formula  space group  case  theory  remark  result
Ba$_{2}$Pd$_{6}$SiAs  R$\bar{3}$m  -  PBEsol  -  lowest zone-centre optic mode frequency (negative when imaginary) 47.23 cm-1
ZnGaAlSe$_{3}$Te  P1  -  SevenNet-l3i5 (machine-learned potential)  -  lowest zone-centre optic mode frequency (negative when imaginary) 67.14 cm-1
Pt$_{2}$Ir$_{3}$Al$_{5}$  P4/mmm  -  MACE-MPA-0 (machine-learned potential)  -  lowest zone-centre optic mode frequency (negative when imaginary) 38.44 cm-1
TiV$_{2}$Mo  Fm$\bar{3}$m  -  LDA  -  lowest zone-centre optic mode frequency (negative when imaginary) 165.8 cm-1
Pt4CoRhCu8  P2/m  -  MACE-MPA-0 (machine-learned potential)  -  lowest zone-centre optic mode frequency (negative when imaginary) 37.02 cm-1
TlIF$_{6}$  R$\bar{3}$m  -  PET-MAD-S 1.6 (machine-learned potential)  -  lowest zone-centre optic mode frequency (negative when imaginary) -85.53 cm-1
Ca$_{2}$HfO$_{4}$  I4/mmm  -  SevenNet-l3i5 (machine-learned potential)  -  lowest zone-centre optic mode frequency (negative when imaginary) -117.3 cm-1
Y$_{3}$Au$_{2}$Pd$_{3}$  P$\bar{6}$2m  -  PET-OMat-S (machine-learned potential)  -  lowest zone-centre optic mode frequency (negative when imaginary) 49.35 cm-1
IrGe  P63/mmc  -  PET-OMAD-S (machine-learned potential)  -  lowest zone-centre optic mode frequency (negative when imaginary) 88.81 cm-1
Fe$_{3}$GaZn$_{2}$  P4/mmm  -  r²SCAN  -  lowest zone-centre optic mode frequency (negative when imaginary) 115.9 cm-1
TaNb$_{2}$W$_{4}$Ti  R$\bar{3}$m  -  PBEsol  -  lowest zone-centre optic mode frequency (negative when imaginary) 110.2 cm-1
BaPbTi$_{2}$O$_{6}$  Pmm2  -  r²SCAN  -  lowest zone-centre optic mode frequency (negative when imaginary) -58.43 cm-1
Ba$_{2}$Pd$_{2}$Ag  C2/c  -  r²SCAN  -  lowest zone-centre optic mode frequency (negative when imaginary) 51.22 cm-1
Cd$_{3}$Hg$_{3}$S$_{2}$Te$_{4}$  Pm  -  PET-OMat-S+D3(BJ) (machine-learned potential)  -  lowest zone-centre optic mode frequency (negative when imaginary) 11.25 cm-1
MgZn$_{2}$SSe$_{2}$  Cmc2$_{1}$  -  PET-OMat-S (machine-learned potential)  -  lowest zone-centre optic mode frequency (negative when imaginary) 58.44 cm-1
C9H8BrNO  P-1  at 8 GPa  r²SCAN+D3(BJ)  -  lowest zone-centre optic mode frequency (negative when imaginary) 82.37 cm-1
PtNi$_{3}$SiGe  P$\bar{6}$m2  -  PET-OMat-S (machine-learned potential)  -  lowest zone-centre optic mode frequency (negative when imaginary) -60.22 cm-1
TiZnCd2  P4/mmm  -  r²SCAN  -  lowest zone-centre optic mode frequency (negative when imaginary) 87.42 cm-1
Sc$_{3}$Ru$_{4}$Zn  R$\bar{3}$m  -  PET-OMat-S (machine-learned potential)  -  lowest zone-centre optic mode frequency (negative when imaginary) 98.55 cm-1
Y2Mn3RuSi4  P-4m2  -  PET-OMat-S (machine-learned potential)  -  lowest zone-centre optic mode frequency (negative when imaginary) 111.5 cm-1
TlPbI3  Pnma  -  PET-MAD-S 1.6 (machine-learned potential)  -  lowest zone-centre optic mode frequency (negative when imaginary) 12.19 cm-1
XeC$_{2}$O$_{4}$F$_{2}$  C2/m  -  PET-OMat-S+D3(BJ) (machine-learned potential)  -  lowest zone-centre optic mode frequency (negative when imaginary) 60.89 cm-1
Cd$_{5}$OSe$_{4}$  I$\bar{4}$m2  -  PBEsol  -  lowest zone-centre optic mode frequency (negative when imaginary) 23.52 cm-1
Fe$_{3}$Co$_{3}$Mn$_{2}$  Fmmm  -  SevenNet-l3i5 (machine-learned potential)  -  lowest zone-centre optic mode frequency (negative when imaginary) 61.54 cm-1
V5CrFe4  P4/mmm  -  SevenNet-l3i5 (machine-learned potential)  -  lowest zone-centre optic mode frequency (negative when imaginary) 53.64 cm-1
ordered Na$_{0.25}$Li$_{0.75}$NbO$_{3}$  Im$\bar{3}$m  -  PBEsol  -  lowest zone-centre optic mode frequency (negative when imaginary) -230.8 cm-1
TiNi$_{2}$Zn  P4/mmm  -  r²SCAN  -  lowest zone-centre optic mode frequency (negative when imaginary) 165.3 cm-1
C$_{5}$H$_{13}$Cl$_{3}$N$_{2}$Mn  P2$_{1}$  -  rVV10  -  lowest zone-centre optic mode frequency (negative when imaginary) 34.95 cm-1
C$_{4}$H$_{7}$I$_{2}$NTe$_{2}$  Cc  -  r²SCAN  -  lowest zone-centre optic mode frequency (negative when imaginary) 28.49 cm-1; direction-averaged optical dielectric constant 4.497; isotropically averaged refractive index n(λ → ∞) 2.121
MnFe$_{3}$PtNi  Pmm2  -  PET-OMat-S (machine-learned potential)  -  lowest zone-centre optic mode frequency (negative when imaginary) 96.81 cm-1
Rb$_{2}$NaZnF$_{6}$  Fm$\bar{3}$m  -  HSE06  -  lowest zone-centre optic mode frequency (negative when imaginary) -444.8 cm-1
Sn$_{4}$C$_{3}$O  Cmmm  -  SevenNet-0 (machine-learned potential)  doubtful: it relaxed to a cell whose proportions differ from the given one's by over 8%  lowest zone-centre optic mode frequency (negative when imaginary) -308.2 cm-1